Calculated properties

[G0W0@ωB97X-D3(BJ)//ωB97X-D3(BJ)] gaseous SiMe2(NHMe), name: dimethyl(methylamido)silicon (remark: not checked against measurements): binding energy of occupied level 7 (counted from the highest, with levels of like energy grouped) = 13.7 eV, binding energy of occupied level 8 (counted from the highest, with levels of like energy grouped) = 14.0 eV, binding energy of occupied level 9 (counted from the highest, with levels of like energy grouped) = 14.5 eV, binding energy of occupied level 10 (counted from the highest, with levels of like energy grouped) = 14.9 eV, binding energy of occupied level 11 (counted from the highest, with levels of like energy grouped) = 15.5 eV, binding energy of occupied level 12 (counted from the highest, with levels of like energy grouped) = 16.9 eV
[G0W0@ωB97X-D3(BJ)//ωB97X-D3(BJ)] gaseous PCl2(NiPr2), name: dichloro(diisopropylamino)phosphine: binding energy of occupied level 7 (counted from the highest, with levels of like energy grouped) = 12.5 eV, binding energy of occupied level 8 (counted from the highest, with levels of like energy grouped) = 12.8 eV, binding energy of occupied level 9 (counted from the highest, with levels of like energy grouped) = 13.1 eV, binding energy of occupied level 10 (counted from the highest, with levels of like energy grouped) = 13.5 eV, binding energy of occupied level 11 (counted from the highest, with levels of like energy grouped) = 14.0 eV, binding energy of occupied level 12 (counted from the highest, with levels of like energy grouped) = 14.2 eV
[G0W0@ωB97X-D3(BJ)//ωB97X-D3(BJ)] gaseous GaMe(NMe2), name: (dimethylamido)(methyl)gallium (remark: not checked against measurements): binding energy of occupied level 7 (counted from the highest, with levels of like energy grouped) = 13.3 eV, binding energy of occupied level 8 (counted from the highest, with levels of like energy grouped) = 13.7 eV, binding energy of occupied level 9 (counted from the highest, with levels of like energy grouped) = 14.0 eV, binding energy of occupied level 10 (counted from the highest, with levels of like energy grouped) = 14.9 eV, binding energy of occupied level 11 (counted from the highest, with levels of like energy grouped) = 15.3 eV, binding energy of occupied level 12 (counted from the highest, with levels of like energy grouped) = 16.0 eV
[G0W0@ωB97X-D3(BJ)//ωB97X-D3(BJ)] gaseous AsFBr2, name: dibromofluoroarsine: binding energy of occupied level 7 (counted from the highest, with levels of like energy grouped) = 15.9 eV, binding energy of occupied level 8 (counted from the highest, with levels of like energy grouped) = 16.1 eV
[G0W0@ωB97X-D3(BJ)//ωB97X-D3(BJ)] gaseous SiH2(iPr), name: dihydrido(isopropyl)silicon (remark: not checked against measurements): binding energy of occupied level 7 (counted from the highest, with levels of like energy grouped) = 13.9 eV, binding energy of occupied level 8 (counted from the highest, with levels of like energy grouped) = 14.5 eV, binding energy of occupied level 9 (counted from the highest, with levels of like energy grouped) = 14.9 eV, binding energy of occupied level 10 (counted from the highest, with levels of like energy grouped) = 15.7 eV, binding energy of occupied level 11 (counted from the highest, with levels of like energy grouped) = 16.7 eV, binding energy of occupied level 12 (counted from the highest, with levels of like energy grouped) = 17.2 eV
[G0W0@ωB97X-D3(BJ)//ωB97X-D3(BJ)] gaseous AuCl(C2H4), name: chloro(ethylene)gold (remark: not checked against measurements): binding energy of occupied level 7 (counted from the highest, with levels of like energy grouped) = 12.4 eV, binding energy of occupied level 8 (counted from the highest, with levels of like energy grouped) = 12.7 eV, binding energy of occupied level 9 (counted from the highest, with levels of like energy grouped) = 14.1 eV, binding energy of occupied level 10 (counted from the highest, with levels of like energy grouped) = 14.6 eV, binding energy of occupied level 11 (counted from the highest, with levels of like energy grouped) = 16.5 eV, binding energy of occupied level 12 (counted from the highest, with levels of like energy grouped) = 17.8 eV
[G0W0@ωB97X-D3(BJ)//ωB97X-D3(BJ)] gaseous CoHCl, name: chlorohydridocobalt (remark: not checked against measurements): binding energy of occupied level 7 (counted from the highest, with levels of like energy grouped) = 12.6 eV, binding energy of occupied level 8 (counted from the highest, with levels of like energy grouped) = 13.5 eV, binding energy of occupied level 9 (counted from the highest, with levels of like energy grouped) = 14.4 eV, binding energy of occupied level 10 (counted from the highest, with levels of like energy grouped) = 15.4 eV, binding energy of occupied level 11 (counted from the highest, with levels of like energy grouped) = 15.8 eV, binding energy of occupied level 12 (counted from the highest, with levels of like energy grouped) = 24.2 eV
[G0W0@ωB97X-D3(BJ)//ωB97X-D3(BJ)] gaseous PMe2(iPr), name: isopropyldimethylphosphine: binding energy of occupied level 7 (counted from the highest, with levels of like energy grouped) = 14.1 eV, binding energy of occupied level 8 (counted from the highest, with levels of like energy grouped) = 14.7 eV, binding energy of occupied level 9 (counted from the highest, with levels of like energy grouped) = 15.4 eV, binding energy of occupied level 10 (counted from the highest, with levels of like energy grouped) = 15.6 eV, binding energy of occupied level 11 (counted from the highest, with levels of like energy grouped) = 17.4 eV, binding energy of occupied level 12 (counted from the highest, with levels of like energy grouped) = 19.7 eV